Simulation summary

At the DFT (PBE) level, NbWCaKO6 (F-43m, cubic) (P = 2.5 GPa) shows a mean density of states in a window of roughly ±0.2 eV centred on EF of 0.239 states/eV per atom.
At the rev-vdW-DF2 level, Pb2MgS2Se (P-3m1) (+1% biaxial strain in the (0001) plane) shows a strain energy of 1.377 meV/atom and a mean in-plane stress (negative in compression) of 0.872 GPa.
According to DFT (PBE), RuFe (Cmmm) (at 8 GPa) has a volume of 12.7 Å³/atom.
At the PET-MAD-S 1.6 (machine-learned potential) level, AuNbP2 (R-3m) (remark: doubtful: it relaxed to a cell whose proportions differ from the given one's by over 8%) shows a lowest ω_opt(Γ) (< 0 if imaginary) of -45.29 cm-1.